{"compound": "AgHg₂NpO₆", "space_group": "P-1, #2", "system": "237Np Mössbauer spectroscopy", "method": "r2SCAN+rVV10", "Np isomer shift relative to NpAl₂ [mm/s]": -76}
{"compound": "Y₄PtInGe₄", "space_group": "C2/m, #12", "method": "r2SCAN meta-GGA", "indium 5p occupation number per atom": 2.1, "mean energy of the filled indium 5p states measured from the Fermi level [eV]": -3.26, "germanium 4s occupation number per atom": 1.3, "mean energy of the filled germanium 4s states measured from the Fermi level [eV]": -9.10, "germanium 4p occupation number per atom": 3.0, "mean energy of the filled germanium 4p states measured from the Fermi level [eV]": -3.16}
{"compound": "Rb2NbTe2S", "space_group": "P-1", "method": "r2SCAN+rVV10", "unsigned quadrupole coupling constant (QCC) of S [MHz]": 3.87, "highest-frequency S NQR line [MHz]": 2.21}
{"compound": "Nb₄AuGaC₂", "space_group": "P-6m2, #187", "method": "r2SCAN meta-GGA", "bulk modulus K [GPa]": 199}
{"compound": "Sr2Ni9Ga", "space_group": "Cmmm", "method": "r2SCAN meta-GGA", "unsigned quadrupole coupling constant (QCC) of Ga [MHz]": 36.7, "highest-frequency Ga NQR line [MHz]": 19.4}
{"compound": "Ba₃Y₂F₁₂", "space_group": "P4/mbm, #127", "method": "r2SCAN meta-GGA", "NN Y–F separation [Å]": 2.19, "NN Ba–F separation [Å]": 2.66}
{"compound": "BaCu₂As₄", "space_group": "Fddd, #70", "method": "r2SCAN meta-GGA", "NN Cu–As separation [Å]": 2.39, "NN Ba–As separation [Å]": 3.41}
{"compound": "ordered Mg₀.₅Zn₀.₅S", "space_group": "P3m1, #156", "method": "r2SCAN meta-GGA", "mean atomic volume [A^3/atom]": 21}
{"compound": "Li₃Tm₃ZrSe₈", "space_group": "R-3m, #166", "method": "r2SCAN shifted to the HSE06 gap", "refractive index for 589 nm light polarised normal to the c axis": 3.01, "index of refraction for c-polarized light (589 nm)": 2.66}
{"compound": "La₂Ni₂Pt₅In", "space_group": "P4/mbm, #127", "method": "r2SCAN meta-GGA", "platinum 5d occupation number per atom": 9.0, "mean energy of the filled platinum 5d states measured from the Fermi level [eV]": -3.21, "indium 5s occupation number per atom": 1.2, "mean energy of the filled indium 5s states measured from the Fermi level [eV]": -5.91, "indium 5p occupation number per atom": 2.2, "mean energy of the filled indium 5p states measured from the Fermi level [eV]": -3.22}
{"compound": "Ti₄Ru₃Al", "space_group": "Pmmm, #47", "method": "r2SCAN meta-GGA", "absorption cross section per unit volume of a small sphere in water from 400 to 700 nm [μm²/μm³]": 8.0, "absorption cross section per unit volume of a small sphere in water from 700 to 1350 nm [μm²/μm³]": 2.7}
{"compound": "Ir₅BeGa₄", "space_group": "P4/mmm, #123", "method": "r2SCAN meta-GGA", "ρλ along the worst axis [×10⁻¹⁶ Ω m²]": 27.1}
{"compound": "PrCdGa", "space_group": "P-62m", "method": "r2SCAN meta-GGA", "mean atomic volume [A^3/atom]": 24}
{"compound": "Rb₂PaNp₃O₁₂", "space_group": "P1, #1", "method": "r2SCAN meta-GGA", "NN Np–O separation [Å]": 1.93, "NN Pa–O separation [Å]": 2.10, "NN Rb–O separation [Å]": 2.94}
{"compound": "Y2ScRh3", "space_group": "P4/mmm", "method": "r2SCAN meta-GGA", "remark": "metallic, and in good metals electrons carry most of the heat", "electronic thermal conductivity LσT at 300 K (Wiedemann–Franz) [W m⁻¹ K⁻¹]": 140, "bulk modulus divided by modulus of rigidity": 3.14, "longitudinal sound velocity vL [km s⁻¹]": 4.79, "shear wave velocity [km s⁻¹]": 2.27, "mean sound velocity vm [km s⁻¹]": 2.55, "Debye temperature [K]": 286, "amorphous limit of the lattice thermal conductivity [W m⁻¹ K⁻¹]": 0.73}
{"compound": "KTl₂TiBr₆", "space_group": "P-1, #2", "method": "r2SCAN+U+rVV10", "absolute local spin moment on Ti including SOC [μ_B]": 0.88, "net spin magnetisation including spin-orbit coupling [μB per formula unit]": 1.00}
{"compound": "Zr₂CoPdCu₂In₂", "space_group": "P-4m2, #115", "method": "r2SCAN meta-GGA", "electric field gradient Vzz at In [×10²¹ V/m²]": -1.06, "In-site field-gradient asymmetry parameter": 0.15, "unsigned quadrupole coupling constant (QCC) of In [MHz]": 19.7, "highest-frequency In NQR line [MHz]": 3.28}
{"compound": "CaY₂SnO₆", "space_group": "R3, #146", "method": "r2SCAN meta-GGA", "∂Eg/∂p [meV/GPa]": 42.4, "computed V(dE_g/dV) [eV]": -5.67, "computed hydrostatic deformation potential of the lowest direct gap (dE/d ln V) [eV]": -5.93, "bulk modulus [GPa]": 134}
{"compound": "K4BaGe3O9", "space_group": "C2", "method": "r2SCAN meta-GGA", "modulus of rigidity (G) [GPa]": 24.7, "elastic modulus [GPa]": 63.7, "transverse contraction ratio": 0.29, "crystal density [g/cm^3]": 3.70, "bulk modulus [GPa]": 50.0, "universal anisotropic index": 0.13}
{"compound": "Ca₂NiAg", "space_group": "Amm2, #38", "method": "r2SCAN meta-GGA", "real part of the dielectric function at 633 nm": -7.4, "optical dielectric constant (imaginary part, 633 nm)": 16}
{"compound": "MnCu₄Zn₁₅", "space_group": "P4/mmm, #123", "method": "r2SCAN meta-GGA", "average volume of manganese atoms by Bader partitioning [Å³]": 12.7, "average volume of copper atoms by Bader partitioning [Å³]": 13.3, "average volume of zinc atoms by Bader partitioning [Å³]": 13.3}
{"compound": "ordered Mg₀.₅Cd₀.₅S", "space_group": "R-3m, #166", "method": "r2SCAN meta-GGA", "formation energy [eV atom⁻¹]": -1.2}
{"compound": "Sc₂Pd₆Ga", "space_group": "R-3m, #166", "method": "r2SCAN meta-GGA", "electric field gradient Vzz at Sc [×10²¹ V/m²]": 1.73, "Sc-site field-gradient asymmetry parameter": 0.00, "unsigned quadrupole coupling constant (QCC) of Sc [MHz]": 9.20, "highest-frequency Sc NQR line [MHz]": 1.97, "electric field gradient Vzz at Pd [×10²¹ V/m²]": -9.35, "Pd-site field-gradient asymmetry parameter": 0.29}
{"compound": "V2Si", "space_group": "Pnma", "method": "r2SCAN meta-GGA", "modulus of rigidity (G) [GPa]": 116, "elastic modulus [GPa]": 274, "transverse contraction ratio": 0.18, "crystal density [g/cm^3]": 5.41, "bulk modulus [GPa]": 142, "universal anisotropic index": 0.39, "experiment": "V2Si (phase not stated): density 5.48 g/cm³ (288 to 298 K)"}